DFT-LDA predicts that Ta2VC3 (Immm, orthorhombic) has a volume per atom of 10.1 Å3/atom.
r2SCAN meta-GGA predicts that HgZnSTe (R3m, rhombohedral) (external pressure of 6 GPa) has a minimum optical phonon frequency ω_min at the Γ point (imaginary modes negative) of 24.47 cm-1.
rev-vdW-DF2 gives SbBN2 (Cm, monoclinic) (external pressure of 12 GPa) a volume per atom of 10.4 Å3/atom.
DFT-LDA gives HfSSe (P3m1, trigonal) (ε = +1.5% along [1-100], all other strain components zero) a strain energy of 1.647 meV per atom and a uniaxial normal stress (compression negative) of 2.029 GPa.
r2SCAN meta-GGA predicts that W3Mo5N8 (P-3m1) (-3% biaxial strain in the (0001) plane, other dimensions held) has a mean nearest-neighbour (NN) spacing of 2.124 Å, a shortest W–neighbor distance in the first coordination shell of 2.098 Å and a longest W bond length in the first coordination shell of 2.181 Å.
SevenNet-0 (machine-learned potential) gives GaAl2As3 (P3m1, trigonal) a volume per atom of 23.6 Å3/atom.
GGA-PBEsol gives MnFe2Pt4Ni5 (Pmmm, orthorhombic) (ε = +2% along [100], all other strain components zero) a net magnetization of 1.19 Bohr magnetons per atom.
MACE-MPA-0 (machine-learned potential) predicts that Al3TaO7 (C2221, orthorhombic) has a ΔHf of -2.74 eV per atom.